{"compound": "monoclinic HfO2", "space_group": "P21/c", "system": "Si on Hf's site next to a vacancy of O, on the O site with 3 Hf neighbours at a mean 2.08 Å, net spin 0 μB at charge -2 and 1 μB at charge -3, in a metastable form at charge -2", "method": "HISS", "remark": "it has rearranged away from the named sites; one charge is never the lowest (negative U); this method missed its lab check", "triple acceptor level (2-/3-) above E_v [eV]": 5.61, "triple acceptor level (2-/3-) below E_c [eV]": 0.97}
{"compound": "4H-carborundum", "system": "Sc(Si)–Ga(Si), in its lowest form at each charge", "method": "DD-r2SCAN", "remark": "the pair may not be bound; its two charges lie on unlike sites or axes; not checked against measurements", "double acceptor level (-/2-) above E_v [eV]": 1.42, "pressure dependence of the (-1/-2) level above E_V, d(E_T − E_V)/dP [meV/GPa]": 8, "pressure coefficient of the (-1/-2) transition level relative to the conduction band, as depth below the CBM [meV/GPa]": -5}
{"compound": "ordered inverse spinel dizinc stannate", "space_group": "P4_122, #91", "system": "point defect W(i)", "method": "HSE06", "remark": "a lower state may be missing; the guest may have taken a host atom's site; spin-orbit coupling matters here, and is left out; less sure for a partly filled d or f shell; an unsure finite-size correction; the host's gap may be too narrow; this method missed its lab check", "transition level (6+/5+) above E_v [eV]": 0.86, "transition level (6+/5+) below E_c [eV]": 2.45}
{"compound": "elemental silicon (Si)", "system": "In(Si)–Ga(Si), net spin 1 μB at charge -1 and 0 μB at charge -2", "method": "HSE06", "remark": "the pair isn't bound at some charges", "double acceptor level (-/2-) above E_v [eV]": 1.10, "double acceptor level (-/2-) below E_c [eV]": 0.04}
{"compound": "zirconium(IV) silicate (ZrSiO4)", "space_group": "I4_1/amd, #141", "system": "point defect Ta(i)", "method": "HSE06", "remark": "a lower state may be missing; spin-orbit coupling matters here, and is left out; less sure for a partly filled d or f shell; an unsure finite-size correction; a charge may not be stable; the host's gap may be too narrow; this method missed its lab check", "transition level (5+/4+) above E_v [eV]": 2.81, "transition level (5+/4+) below E_c [eV]": 3.65}
{"compound": "ordered Hf0.5Zr0.5O2", "space_group": "P2_1, #4", "system": "point defect Mn(Zr), an ordered alloy", "method": "DD-RSH-CAM", "remark": "less sure for a partly filled d or f shell; this method missed its lab check", "double acceptor level (-/2-) above E_v [eV]": 2.86, "double acceptor level (-/2-) below E_c [eV]": 3.86}
{"compound": "N adatom on a freestanding GaS monolayer", "method": "r2SCAN+rVV10", "remark": "the same atoms are lower as another defect; such values missed their lab check", "donor level (+/0) above E_v [eV]": 0.04, "donor level (+/0) below E_c [eV]": 2.76, "ε(+1/0) vs. vacuum [eV]": -6.45, "acceptor level (0/-) above E_v [eV]": 1.87, "acceptor level (0/-) below E_c [eV]": 0.94, "ε(0/-1) vs. vacuum [eV]": -4.63}
{"compound": "an extra Co atom in amorphous GeSe", "system": "mean over cells' lowest sites", "method": "r2SCAN+rVV10 on r2SCAN geometries", "remark": "not checked against measurements; a learned potential made the glass; an electronic state is unsure; charge or spin leaves the guest in some cells", "donor level (+/0) above E_v [eV]": 0.30}
{"compound": "α-molybdic anhydride", "system": "point defect Se(O), on the 4c site with 1 Mo neighbours at a mean 1.67 Å", "method": "G₀W₀@r2SCAN + r2SCAN+rVV10 relaxation energies", "remark": "an unsure finite-size correction; the host's gap is unsure; not converged with the cell's size; not checked against measurements", "transition level (6+/4+) above E_v [eV]": 0.96}
{"compound": "antimonselite (diantimony triselenide)", "system": "point defect W(i)", "method": "r2SCAN+rVV10 with HSE06 band edges", "remark": "a lower state may be missing; spin-orbit coupling matters here, and is left out; less sure for a partly filled d or f shell; a charge may not be stable; an unsure finite-size correction", "transition level (6+/5+) above E_v [eV]": 0.26, "transition level (6+/5+) below E_c [eV]": 1.15}
{"compound": "gallium mononitride (GaN)", "system": "Mg(Ga)–As(N), in its lowest form at each charge", "method": "r²SCAN", "remark": "the pair may not be bound; not checked against measurements", "acceptor level (0/-) above E_v [eV]": 0.86, "pressure dependence of the (0/-1) level above E_V, d(E_T − E_V)/dP [meV/GPa]": 3, "pressure coefficient of the (0/-1) transition level relative to the conduction band, as depth below the CBM [meV/GPa]": 32}
{"compound": "theta-aluminum(III) oxide", "system": "point defect Hf(Al), on the Al site with 6 O neighbours at a mean 1.93 Å, net spin 0 μB at charge +1 and 1 μB at charge 0", "method": "DD-r2SCAN", "donor level (+/0) above E_v [eV]": 6.85, "donor level (+/0) below E_c [eV]": 1.80}
{"compound": "tetragonal barium metatitanate", "system": "point defect Pd(Ti)", "method": "DD-RSH-CAM", "remark": "the perfect host is probably unstable at 0 K; less sure for a partly filled d or f shell; a lower state may be missing", "triple acceptor level (2-/3-) above E_v [eV]": 3.44, "triple acceptor level (2-/3-) below E_c [eV]": 0.87}
{"compound": "zinc-blende GaAs", "space_group": "F-43m", "system": "S on As's site next to interstitial H, net spin 0 μB at charge +2 and 1 μB at charge +1, in a metastable form at charge +1", "method": "r²SCAN", "remark": "one charge is never the lowest (negative U); the pair isn't bound at some charges; this method missed its lab check", "double donor level (2+/+) above E_v [eV]": 0.66, "double donor level (2+/+) below E_c [eV]": 0.30}
{"compound": "tetragonal strontium titanium trioxide", "space_group": "I4/mcm, #140", "system": "point defect Al(Ti), net spin 2 μB at charge +1 and 1 μB at charge 0", "method": "DD-r2SCAN", "remark": "one charge is never the lowest (negative U); depends on the cell's size; the host itself traps this carrier about as well; may include a distortion of the host itself", "donor level (+/0) above E_v [eV]": 0.58, "donor level (+/0) below E_c [eV]": 3.17}
{"compound": "α-quartz silicon(IV) oxide", "space_group": "P3_221, #154", "system": "Li(i)–Zr(Si), net spin 0 μB at charge +1 and 1 μB at charge 0", "method": "DD-r2SCAN", "donor level (+/0) above E_v [eV]": 7.70, "donor level (+/0) below E_c [eV]": 2.88}